DFT results

r2SCAN meta-GGA gives Ga on Mg's site in MgO (Fm-3m) (remark: this charge state isn't settled) a d_min(Ga–O), q = 0 of 2.18 Å and a displacement of Ga from the lattice site in charge state 0 of 0.00 Å.
DD-r2SCAN predicts that Ir on the Hf site in monoclinic hafnium oxide (No. 14) (μ_tot(q = +1) = 0 μB, μ_tot(q = 0) = 1 μB) (remark: the spin is unsure; a lower electronic state was found; the host also self-traps holes; such values missed their lab check) has a classical (Franck-Condon) emission energy for radiative hole capture at charge 0 of 0.46 eV and a vertical absorption energy for exciting a valence band electron to the defect at charge +1 of 3.43 eV.
r2SCAN meta-GGA gives an O atom (bonded to 1 In, 2 Ga and 1 Zn; 2.50 Å from the defect) at an O vacancy holding two H (charge 0; as two H on metals; the missing O was bonded to 2 In and 1 Zn; nearest metals In at 2.0 Å, Zn at 2.3 Å, In at 2.4 Å, Ga at 2.8 Å and Ga at 3.4 Å) in amorphous In-Ga-Zn-O (In:Ga:Zn = 3:2:1) (remark: such values missed their lab check; a learned potential made the glass) a ¹⁷O C_Q of -2.99 MHz and an asymmetry parameter η of the electric field gradient tensor of 0.66.
r2SCAN meta-GGA gives amorphous In-Ga-Zn-O (In:Ga:Zn = 3:1:1) (remark: a learned potential made the glass) a 4-fold coordinated Ga fraction of 62 %, a 5-fold coordinated Ga fraction of 36 % and a 6-fold coordinated Ga fraction of 3 %.
binary-encounter-Bethe (BEB) theory on Hartree-Fock orbitals with an ωB97M-V threshold gives gaseous BBr3(OMe2) (name: tribromo(dimethyl ether)boron) (remark: not checked against measurements) a total electron-impact ionization cross section Q_ion(70 eV) of 20.5 Å², a total electron-impact ionization cross section Q_ion(100 eV) of 19.5 Å², a total electron-impact ionization cross section Q_ion(200 eV) of 15.1 Å², a total electron-impact ionization cross section Q_ion(500 eV) of 8.65 Å² and a total electron-impact ionization cross section Q_ion(1000 eV) of 5.19 Å².
r2SCAN meta-GGA gives S at the Σ13 (431)[-111] symmetric tilt grain boundary in fcc Cu (one impurity atom per 0.98 nm²) (remark: not checked against measurements) a surface segregation energy from a substitutional site in bulk Cu, solute left at its as-cleaved site (negative if bound) of -2.57 eV.
DFT-LDA gives polar orthorhombic ZrO2 (space group 29) with cation-site La at 6.25% and compensating O vacancies on 1.56% of the O sublattice (zero stress, one Zr30La2O63 special quasirandom structure (SQS)) (remark: not checked against measurements) an average high-frequency dielectric constant ε_∞ of 5.45.
r2SCAN on HSE06 geometries gives interstitial Fe in β-Si3N4 (P63/m) (charge -2, spin 1, about Cs symmetry, nucleus: Si with 4 N at 1.71 to 1.74 Å, 3.69 Å from the atom with the most spin, mean of 2 alike) (remark: the isotropic part lacks core polarization) a Fermi-contact hyperfine coupling a for silicon-29 of 7.25 MHz and an axial spin-dipolar term b of the ²⁹Si A-tensor (A∥ = a_iso + 2b) of -0.37 MHz.
DFT-LDA predicts that polar orthorhombic (Pca21) HfO2 with Mg on 6.25% of the cation sites and compensating vacancies on 3.12% of the O sites (stress-free, one quasi-random Hf30Mg2O62 cell) (remark: not checked against measurements) has an average high-frequency dielectric constant ε_∞ of 5.00.
PBEsol ΔSCF on r2SCAN+rVV10 geometries predicts that a surface Ru atom (bonded to H, O and 9 Ru, and to C of the adsorbate; 1.0 Å below the adsorbate-free surface's top heavy atom) beside the adsorbed product of the step RuCp2 → C10H9Ru* + H* (RuCp2 dissociates at a C-H bond of a ring) on O-precovered Ru(0001) (0.25 ML, hcp sites, 2×2) (areal coverage of 0.99 per square nanometer) (remark: its lab check passed, but had no case like this; the product may have lower forms) has a Ru 3d5/2 core-level binding energy relative to E_F (calibrated against one experimental peak) of 280.21 eV and a Ru 3d5/2 chemical shift referenced to the substrate's own Ru 3d5/2 line of 0.21 eV.
scalar-relativistic CCSD(T) predicts that the Cu–Lu pair (neutral atoms, isolated) (lowest electronic state found, head-on collision, vs. center-of-mass energy) (remark: not checked against measurements) has a distance of closest approach at 1 eV of 1.862 Å, a distance of closest approach at 3 eV of 1.750 Å and a distance of closest approach at 10 eV of 1.543 Å.
transition-state theory on r2SCAN+rVV10 (no better than guessing on published processes) gives the initial uptake of HfCl4 after the inhibitor 1-octanethiol (100 Pa; a full layer wherever it stays) on bare Cu(111) surface relative to amorphous SiO2 with 4.1 OH nm⁻² (precursor supplied at 10 Pa) (remark: this method missed its lab check on sticking probabilities; first steps on ideal surfaces, not a film's selectivity; one patch of a glass that a learned potential made; the slab has a lower form; this approach missed its lab check on selectivity; uptake on Cu(111) is rough) a base-10 logarithm of the uptake rate on Cu(111) relative to SiO2 at 150 °C of -40.6 and a base-10 logarithm of the uptake rate on Cu(111) relative to SiO2 at 250 °C of -33.6.
r2SCAN meta-GGA gives a Zn atom (bonded to 4 O; 3.17 Å from the defect) at an O vacancy (charge +2; the missing O was bonded to 1 In and 3 Zn; nearest metals In at 2.0 Å, Zn at 2.0 Å, Zn at 2.3 Å, Zn at 3.1 Å and Zn at 3.2 Å) in reduced-density amorphous InGaZnO4 (ρ = 4.75 g cm⁻³) (remark: not checked against measurements; a learned potential made the glass; without the cell's charged background, about 0.2 eV higher per unit of positive charge; with the core hole its sign may differ) a Zn 1s XPS binding energy shift (initial-state approximation) referenced to the mean of all Zn sites in the defect-free film of 0.50 eV and a defect-induced initial-state shift in the Zn 1s binding energy of the same atom of -0.13 eV.
r2SCAN+rVV10 predicts that an inhibitor layer of acetic acid (bound by AcOH + OH* → C2H3O2* + H2O) on Cu2O(100) with 5.6 bridging OH per nm² (a model of copper's native oxide) (1.43 nm² cell) (remark: this method missed its lab check on layers' densities and losses) has a mean reaction energy of the molecules added between 4.2 and 4.9 per nm² of -0.24 eV and a mean reaction energy of the molecules added between 4.9 and 5.6 per nm² of -0.08 eV.
r2SCAN meta-GGA gives a Zn atom (bonded to 5 O; to 4 O without the defect; 3.91 Å from the defect) at an O vacancy (charge 0; the missing O was bonded to 1 In, 1 Ga and 1 Zn; nearest metals Zn at 1.5 Å, Ga at 1.6 Å, In at 2.5 Å, Ga at 3.1 Å and Ga at 3.1 Å) in amorphous In-Ga-Zn-O (In:Ga:Zn = 1:3:2) (remark: such values missed their lab check; a learned potential made the glass; the sign means little, as η is near 1) a ⁶⁷Zn C_Q of -10.1 MHz and an asymmetry parameter η of the electric field gradient tensor of 0.98.
rev-vdW-DF2 gives an adlayer of iPr-dad on Ni/Si-terminated NiSi(111) (1.54 nm² cell, iPr-dad: 1,4-diisopropyl-1,4-diazabutadiene) (remark: the surface itself rearranges; a forced packing, past saturation) a work function at an adsorbate density of 3.2 nm⁻² of 3.35 eV and a mean atoms-in-molecules (Bader) net charge per adsorbate at 3.2 per square nanometre of -1.21 e.
HSE06-D3//r2SCAN+rVV10 gives GaCl3 adsorbed on α-cristobalite SiO2(101) with 2.4 OSiMe3 and 2.4 OH per nm² (coverage 0.61 per nm², intact) (remark: not checked against measurements; distant slab atoms move, so it may depend on the cell's size; one of several forms of this termination; counts from the monomer, though the vapour can be largely dimers) an electronic adsorption energy ΔE_ads, exothermic negative of -1.23 eV.
dielectric-dependent range-separated hybrid r2SCAN predicts that W_ad on free-standing ML 2H-MoSe2 has a stable charge state at midgap Fermi level of 0.00 e, a highest accessible stable charge state q of 1 e and a most negative stable charge state of -1 e.
scalar-relativistic r2SCAN predicts that an isolated pair of neutral Mn and Cs atoms (lowest electronic state found, classical scattering by the repulsive part of the potential, Cs striking Mn at rest, by laboratory energy) (remark: not checked against measurements) has a nuclear contribution to the stopping cross section at 342 eV of 638 eV Å², a nuclear contribution to the stopping cross section at 1026 eV of 1190 eV Å², a nuclear contribution to the stopping cross section at 3419 eV of 2130 eV Å² and a nuclear contribution to the stopping cross section at 10258 eV of 3360 eV Å².
r2SCAN+rVV10 gives bis(cyclopentadienyl)ruthenium adsorbed on a full inhibitor layer of butanethiol (bound by BuSH → C4H9S* + ½ H2; 5.6 per nm²), less one molecule per cell, on TiN(100) (clean surface) (A = 1.78 nm² per cell) (remark: not checked against measurements; the reference layer relaxed to a lower form) an energy change on adsorption of the intact molecule (negative if bound) of -0.54 eV.
r2SCAN+rVV10 predicts that Si(111) with one H on every top Si atom after H→Cl exchange of 7.8 per nm² (surface area of 1.15 nm² per cell) has a Q_Bader (mean, before modification) of surface Si that ends up bonded to 1 added Cl of 0.67 e, a mean Bader charge of surface Si bonded to 1 added Cl, after modification of 0.71 e, a d_bb(Si–Si), mean over intact back bonds, before modification, surface Si bonded to 1 added Cl of 2.346 Å and an average length of the unbroken Si–Si back bonds after surface modification, for surface Si atoms with 1 added Cl attached of 2.349 Å.
HSE06 ΔSCF on r2SCAN+rVV10 geometries gives a C atom (in CH3; bonded to 3 H, and to Al of the surface) of reacted AlMe2(OiPr) (split into C4H10AlO (on Al and O) and CH3 (on Al)) on pristine (0001) facet of α-phase Al2O3 (areal coverage of 0.73 per square nanometer) (remark: its lab check passed, but had no case like this; other products may be lower) an E_B(C 1s) (adsorbate-free surface E_vac = 0, calibrated to one experimental line) of 288.87 eV.
LAK on r2SCAN geometries gives an O atom (bonded to 1 Ga and 2 Zn; 3.71 Å from the defect) at interstitial H (charge -1; as a hydroxyl; nearest metals Ga at 2.3 Å, Zn at 2.3 Å, Zn at 2.4 Å, Zn at 2.6 Å and Zn at 2.7 Å) in amorphous Ga-Zn mixed oxide with a molar Ga-to-Zn ratio of 1:2 (remark: such values missed their lab check; a learned potential made the glass; metals trap two of the electrons, and in HSE06 such forms are almost never as stable as charge +1; includes a lasting rearrangement of the glass) a ¹⁷O C_Q of 2.90 MHz.
HSE06 hybrid DFT gives interstitial H in 3C-SiC (F-43m) (3C polytype, charge 0, spin 1/2, about Cs symmetry, nucleus: C with 1 H at 1.08 Å and 3 Si at 1.87 Å, 2.74 Å from the atom with the most spin) (remark: this charge is never the stable one; the cell is far too small for this state) an A_iso(¹³C) of 40.9 MHz, a dipolar ¹³C hyperfine coupling constant T (A∥ = a_iso + 2T) of 1.19 MHz, a spin density integrated over the atom's Voronoi cell of 0.013 electrons, a s-orbital spin population in the atom's PAW sphere of 0.006 electrons and a net p-electron spin within the atom's projector augmented-wave sphere of 0.007 electrons.